the aqueous half-reaction [CrF(H2O)5]²⁺ + e⁻ ⇌ [CrF(H2O)5]⁺ was studied in PBE0-D3(BJ)/SMD//B3LYP-D4 with 12 explicit outer waters (remark: the method's mean absolute error on like measurements is 0.19 V), where its standard electrode potential vs SHE equals -0.41 V. the aqueous half-reaction [Cu(CH2N5)2(H2O)3] + e⁻ ⇌ [Cu(CH2N5)2]⁻ + 3 H2O (ligand, in any protonation state: 5-aminotetrazolate) was studied in PBE0-D3(BJ)/SMD//B3LYP-D4 with no outer waters and a literature proton hydration energy (remark: the same calculation in ωB97M-V/SMD missed its lab check; the method's mean absolute error on like measurements is 0.38 V), where its standard electrode potential vs SHE equals 0.66 V. Within PBE0-D3(BJ)/SMD//B3LYP-D4 with 12 explicit outer waters, the aqueous half-reaction [Cu(C6H5O7)(H2O)3]⁻ + e⁻ ⇌ [Cu(C6H5O7)(H2O)]²⁻ + 2 H2O (ligand, in any protonation state: citrate) (remark: the method's mean absolute error on like measurements is 0.19 V) is found to have a standard electrode potential vs SHE of -0.24 V. Within r2SCAN-D4/SMD//B3LYP-D4 with no outer waters and a literature proton hydration energy, the aqueous half-reaction [RuOF4(H2O)] + 2 e⁻ ⇌ [RuF4(OH)2]²⁻ (remark: the same calculation in ωB97M-V/SMD missed its lab check; the method's mean absolute error on like measurements is 0.26 V) is found to have a standard electrode potential vs SHE of 1.21 V. the aqueous half-reaction [MoOCl2(OH)2(H2O)]⁻ + H⁺ + e⁻ ⇌ [MoCl2(OH)3(H2O)]⁻ was studied in PBE0-D3(BJ)/SMD//B3LYP-D4 with 12 explicit outer waters (remark: the method's mean absolute error on like measurements is 0.19 V), where its standard electrode potential vs SHE equals 0.02 V. Within ωB97M-V/SMD//B3LYP-D4 with 12 explicit outer waters plus a DLPNO-CCSD(T) correction found without them, the aqueous half-reaction [Te(OH)6] + 2 e⁻ ⇌ [TeO2(OH)2]²⁻ + 2 H2O (remark: the method's mean absolute error on like measurements is 0.09 V) is found to have a standard electrode potential vs SHE of 0.38 V. the aqueous half-reaction [RuO2F(OH)(H2O)] + H2O + 2 e⁻ ⇌ [RuF(OH)5]²⁻ was studied in ωB97M-V/SMD//B3LYP-D4 with no outer waters and a literature proton hydration energy (remark: this method missed its lab check; the method's mean absolute error on like measurements is 0.49 V; a species may have a lower form), where its standard electrode potential vs SHE equals 0.94 V.